DFT results

We ran r²SCAN+rVV10 on the barium gadolinium telluride BaGd₂Te₄ in No. 62 and found that its average vibrational frequency of the barium atoms is 78 cm^-1, its average vibrational frequency of the gadolinium atoms is 95 cm^-1 and its average vibrational frequency of the tellurium atoms is 95 cm^-1.

We ran HSE06+SOC on hole carriers in Ge1 O8 Sr6 in No. 225 and found that its peak thermoelectric power factor per relaxation time at room temperature is 31 ×10¹⁰ W/(m K² s), its peak thermoelectric power factor per relaxation time at 600 K is 46 ×10¹⁰ W/(m K² s) and its peak thermoelectric power factor per relaxation time at 900 K is 49 ×10¹⁰ W/(m K² s).

We ran r2SCAN on Al2 S5 Se1 Zn3 in No. 146 and found that its average vibrational frequency of the zinc atoms is 148 cm^-1, its average vibrational frequency of the aluminum atoms is 326 cm^-1, its average vibrational frequency of the selenium atoms is 160 cm^-1 and its average vibrational frequency of the sulfur atoms is 264 cm^-1.

When conduction electrons in pekovite (SrSi₂B₂O₈) is calculated with HSE06+SOC, the S (900 K, doping 1e+18 cm⁻³) is -553 μV K⁻¹, the S (900 K, doping 1e+19 cm⁻³) is -356 μV K⁻¹ and the S (900 K, doping 1e+20 cm⁻³) is -171 μV K⁻¹.

We ran r²SCAN+rVV10 and r²SCAN on potassium thioarsenite in No. 198 and found that its maximum longitudinal piezoelectric modulus e is 0.01 C/m2, its effective d33 along the optimum direction is 0.7 pC/N, its maximum shear piezoelectric coefficient d is 1.3 pC/N, its hydrostatic piezoelectric strain coefficient (magnitude) is 0.0 pC/N, its longitudinal piezoelectric g constant maximised over direction is 10.5 mV m/N and its maximum piezoelectric coupling k² for the thickness mode is 0.0 %.

We ran r2SCAN on Al1 As1 S1 Zn1 in No. 160 (temp. 300 K) and found that its lattice thermal conductivity is 18 W m-1 K-1, its kL (no isotope scattering) is 18 W m-1 K-1, its polycrystalline lattice thermal conductivity (100 nm grain size) is 7.6 W m-1 K-1, its lattice heat diffusivity is 10 mm²/s, its volumetric specific heat at constant volume is 1.73 MJ/(m³ K) and its Cv-weighted anharmonic phonon linewidth as % of frequency is 0.99.

We ran HSE06+SOC on conduction electrons in As4 Cd1 Ga4 Se1 in No. 160 and found that its S (300 K, doping 1e+18 cm⁻³) is -157 μV K⁻¹ and its S (300 K, doping 1e+19 cm⁻³) is -47 μV K⁻¹.

When LiCrP2O7 in P21 is calculated with r²SCAN+U and HSE06, the k²_max (thickness-shear mode) is 1.3 %, the thin-film piezo coefficient e31f (max.) is 0.24 C/m2 and the energy harvesting figure of merit in the optimum orientation is 1.1 GPa.